Computed values

When (111)-oriented bixbyite In2O3 hydroxylated to 3.4 bridging OH per nm² and then covered with 0.6 adsorbed HCl per nm² (1.78 nm² cell) is calculated with r²SCAN+rVV10 (remark: a rebuilt layer, which a real surface needn't reach; from a provisional projection), the mean ICOHP per Cl-In bond, added Cl with 2 In neighbors is -2.70 eV and the avg. Cl-In bond order from ICOBI, added Cl on 2 In is 0.38.